First-principles data

Q: What does WC give for ordered Sr0.5Ca0.5LaAgTe3 (space group Pm, no. 6) (remark: doubtful: it includes the strain energy of another functional's geometry)?
A: The ΔH_mix relative to CaLaAgTe3 (P21/m) and SrLaAgTe3 (P21/m) is 2.382 meV atom⁻¹.